Within r²SCAN+rVV10, Br3CsGe in P4mm is found to have a heat of formation of -1.24 eV atom⁻¹.
cubic Rb2Te was studied in r²SCAN+rVV10, averaged at 300 K, where its average hole effective mass equals 8.60 m_e.
Within r²SCAN, for the best-conducting or the mean polarisation, GeLiMgPd in F-43m is found to have an Epl of the lowest plasmon mode (best-conducting or average polarization) of 2.05 eV.
Within r²SCAN+rVV10, NSbTh in P4/nmm is found to have a ρ of 8.71 g/cc, a decomposition energy ΔEd (compound minus competing phases) of -6 meV atom⁻¹, an energy of cohesion of 6.14 eV atom⁻¹ and a density of states at the Fermi energy of 0.18 per eV per atom.
In experiments on Cl2Sn (Pnma), the formation enthalpy is -1.123 eV/atom (298 K). Within r²SCAN+rVV10, cotunnite-type Cl2Sn is found to have a heat of formation of -1.21 eV atom⁻¹.
Within rev-vdW-DF2, As2CaSn2 in R-3m is found to have a ρ of 5.36 g/cc, a decomposition energy ΔEd (compound minus competing phases) of -59 meV atom⁻¹ and a density of states at the Fermi energy of 0.07 per eV per atom.
Within r²SCAN with independent particles and HSE06's gap, at long wavelengths, B2S3 in P63/mcm (gap: HSE06, wavelength: 589, thickness: 500) is found to have an index of refraction n(λ → ∞) at the independent-particle level of 2.31 and an independent-particle birefringence Δn in the long-wavelength limit of 0.774.
Within r²SCAN+rVV10, Bi2Th in P4/nmm is found to have a ρ of 11.34 g/cc, a decomposition energy ΔEd (compound minus competing phases) of -56 meV atom⁻¹, an energy of cohesion of 4.51 eV atom⁻¹ and a density of states at the Fermi energy of 0.35 per eV per atom.